First-principles data

| Crystal | Case | Method | Remark | C_Q(¹⁷O) [MHz] |
|---|---|---|---|---|
| InGaZnO4 in the amorphous phase | O atom (bonded to 2 In, 1 Ga and 1 Zn; to 3 In and 1 Zn without the defect; 3.08 Å from the defect) at interstitial H (charge -1; as a hydroxyl; nearest metals Zn at 2.4 Å, Ga at 2.7 Å, In at 2.8 Å, In at 2.9 Å and Zn at 3.3 Å) | HSE06 on r2SCAN geometries | such values missed their lab check; a learned potential made the glass; metals trap two of the electrons, and in HSE06 such forms are almost never as stable as charge +1; includes a lasting rearrangement of the glass | 4.71 |
| amorphous Ga-Zn oxide (Ga:Zn = 2:1) | O atom (bonded to 1 Ga and 2 Zn; 3.65 Å from the defect) at an O vacancy holding one H (charge -1; as H on metal; the missing O was bonded to 2 Ga and 1 Zn; nearest metals Ga at 1.3 Å, Ga at 2.0 Å, Zn at 2.1 Å, Ga at 3.1 Å and Ga at 3.3 Å) | HSE06 on r2SCAN geometries | such values missed their lab check; a learned potential made the glass; metals trap two of the electrons, and in HSE06 such forms are almost never as stable as charge +1 | 5.61 |
| indium zinc oxide (amorphous, 1 In per 1 Zn) | O atom (bonded to 3 In and 1 Zn; 2.49 Å from the defect) at an O vacancy holding one H (charge -1; as H on metal; the missing O was bonded to 4 In; nearest metals In at 1.9 Å, In at 2.1 Å, In at 2.3 Å, In at 2.6 Å and Zn at 3.1 Å) | HSE06 on r2SCAN geometries | such values missed their lab check; a learned potential made the glass; it may ionize in a larger cell; metals trap two of the electrons, and in HSE06 such forms are almost never as stable as charge +1 | 2.72 |